{"compound": "trigonal YScInN3", "space_group": "P3m1", "system": "-2% axial strain in the [0001] direction", "method": "PBEsol", "volume per atom [A^3/atom]": 12.5}
{"compound": "rhombohedral TiBiFe2O6", "space_group": "R3", "system": "[11-20]–[0001] shear strain: +2.25%", "method": "PBE", "remark": "not the ground state", "electronic DOS in a window of about ±0.2 eV centered on the Fermi energy [states/eV per atom]": 0.560, "degree of spin polarisation around EF [%]": -99.98, "maximum atom-resolved spin moment [Bohr magnetons]": 3.813, "E_strain [meV per atom]": 0.709, "stress in shear [GPa]": 0.858}
{"compound": "orthorhombic PbZnSSe", "space_group": "Pmm2", "method": "PBEsol", "volume per atom [A^3/atom]": 27.6}
{"compound": "hexagonal LuGaO3", "space_group": "P63/mmc", "method": "LAK", "calculated VBM–CBM gap [eV]": 3.57}
{"compound": "monoclinic HfSSe", "space_group": "C2/m", "system": "pressure: 4.5 GPa", "method": "PBE+D3(BJ)", "longest Hf–X distance (X = first-shell neighbor) [Å]": 2.632, "volumetric strain [%]": -9.124}
{"compound": "trigonal ordered Mg0.25Cd0.375Zn0.375O", "space_group": "P3m1", "system": "-2.4% axial strain in the [0001] direction", "method": "PBEsol", "remark": "doubtful: the gap is so narrow that the bands may be inverted", "conduction-band effective mass [mₑ]": 0.13}
{"compound": "LuS", "space_group": "P63/mmc", "method": "r2SCAN", "electronic DOS in a window of about ±0.2 eV centered on the Fermi energy [states/eV per atom]": 0.503, "mean carrier speed at the Fermi energy [10⁵ m/s]": 5.079, "energy relative to the rock-salt phase [meV per atom]": 100.2}
{"compound": "trigonal ordered Sc0.5In0.5N", "space_group": "P3m1", "method": "LDA", "remark": "without LO-TO splitting", "top zone-centre optical mode [cm⁻¹]": 573}
{"compound": "orthorhombic HfSi2N4", "space_group": "Imma", "system": "keeping the GeSi2N4 lattice", "method": "r2SCAN", "calculated VBM–CBM gap [eV]": 0.95}
{"compound": "rhombohedral ordered LiTa0.5Nb0.5O3", "space_group": "R-3", "system": "(0001) plane strained biaxially by +1.6%", "method": "PBEsol", "lattice strain Δd/d0 of the (0001) planes [%]": -1.145}
{"compound": "monoclinic ordered Mg0.5Zn0.5GeO2", "space_group": "Pm", "method": "PBE", "mean distance d_avg of the 4 nearest atoms from the Zn site [Å]": 2.000}
{"compound": "tetragonal PbSrHf2O6", "space_group": "P4/mmm", "method": "SevenNet-0 (machine-learned potential)", "GH [GPa]": 87.37, "isotropic Young's modulus in the Voigt–Reuss–Hill (VRH) scheme [GPa]": 223.2, "C11 [GPa]": 323.9, "C12 [GPa]": 89.49, "C13 [GPa]": 88.98, "C33 [GPa]": 322.8}
{"compound": "Ti2Si3C3Sn2", "space_group": "P3m1", "method": "PBEsol", "unit cell dimension a [Å]": 3.131, "unit-cell parameter c [Å]": 17.88, "crystal density [g cm⁻³]": 4.963, "mean distance to the closest neighbouring atom [Å]": 2.102}
{"compound": "hexagonal HfWN2", "space_group": "P-6m2", "system": "-2.4% uniaxial deformation along [0001], cell otherwise fixed", "method": "PBEsol", "electronic DOS in a window of about ±0.2 eV centered on the Fermi energy [states/eV per atom]": 0.371}
{"compound": "orthorhombic ScNbSn4", "space_group": "F222", "system": "(010) plane strained biaxially by +2%", "method": "revPBE", "volume per atom [A^3/atom]": 23.7}
{"compound": "cubic CaTiO3", "method": "GLLB-SC", "remark": "doubtful", "hole eff. mass (directional harmonic avg.) [mₑ]": 1.399}
{"compound": "TaSnS4", "system": "two-dimensional crystal", "method": "PBEsol", "ΔEf [eV atom⁻¹]": -0.69}
{"compound": "cubic SrZrO3", "space_group": "Pm-3m", "method": "TPSS", "calculated VBM–CBM gap [eV]": 3.43}
{"compound": "orthorhombic ordered AlP0.4As0.4Sb0.2", "space_group": "Imm2", "method": "WC", "remark": "doubtful", "hole eff. mass (directional harmonic avg.) [mₑ]": 0.392}
{"compound": "trigonal HfZr2S6", "space_group": "P-3m1", "system": "[1-100]–[11-20] shear strain: +1.5%", "method": "rev-vdW-DF2", "remark": "doubtful", "conduction-band effective mass [mₑ]": 0.58}
{"compound": "trigonal ordered Si0.5Sn0.5", "space_group": "P3m1", "method": "PBEsol", "ΔEf [eV atom⁻¹]": 0.12}
{"compound": "monoclinic Co5PdNi", "space_group": "Cm", "system": "(001) plane strained biaxially by +2%", "method": "MACE-MPA-0 (machine-learned potential)", "E_strain [meV per atom]": 7.862, "mean in-plane stress σ∥ (positive = tensile) [GPa]": 5.057}
{"compound": "beta-Sn3N4", "method": "PBE", "remark": "doubtful: the gap is so narrow that the bands may be inverted", "hole eff. mass (directional harmonic avg.) [mₑ]": 3.193}
{"compound": "TiHf2NbO8", "space_group": "Cmm2", "method": "LDA", "electronic DOS in a window of about ±0.4 eV centered on the Fermi energy [states/eV per atom]": 0.463, "degree of spin polarisation around EF [%]": 35.20, "maximum atom-resolved spin moment [Bohr magnetons]": 0.378}
{"compound": "Ge2Bi3SbTe8", "system": "two-dimensional crystal, +3% equibiaxial in-plane strain", "method": "HSE06@PBE", "calculated lowest direct band-gap energy E_dir [eV]": 1.291}
{"compound": "rhombohedral ordered Hg0.5Zn0.5S0.5Se0.5", "space_group": "R3m", "system": "under biaxial strain of +3% in the (0001) plane, other dimensions fixed", "method": "LDA", "E_strain [meV per atom]": 18.62, "mean in-plane stress σ∥ (positive = tensile) [GPa]": 4.016}
{"compound": "GdMnInO4", "space_group": "I4mm", "method": "PBEsol", "magnetic moment per atom [μB per atom]": 1.47}
{"compound": "tetragonal AgIn2Sn2", "space_group": "I4mm", "method": "SevenNet-0 (machine-learned potential)", "remark": "without LO-TO splitting", "top zone-centre optical mode [cm⁻¹]": 82}
{"compound": "orthorhombic SiC", "space_group": "Imm2", "method": "RPBE", "calculated lowest direct band-gap energy E_dir [eV]": 1.695, "expt.": "SiC (3C, F-43m): smallest direct gap = 6.0 eV (298 K)"}
{"compound": "monoclinic Hf2Ta3C5", "space_group": "C2/m", "method": "LDA", "electronic DOS in a window of about ±0.2 eV centered on the Fermi energy [states/eV per atom]": 0.268}
{"compound": "rhombohedral ordered Na0.5Li0.5NbO3", "space_group": "R3", "system": "under biaxial strain of +2% in the (0001) plane, other dimensions fixed", "method": "PBEsol", "E_strain [meV per atom]": 5.604, "mean in-plane stress σ∥ (positive = tensile) [GPa]": 4.146}
{"compound": "orthorhombic CoNi2Si6", "space_group": "Immm", "system": "-2% axial strain in the [010] direction", "method": "r²SCAN+rVV10", "electronic DOS in a window of about ±0.2 eV centered on the Fermi energy [states/eV per atom]": 0.128}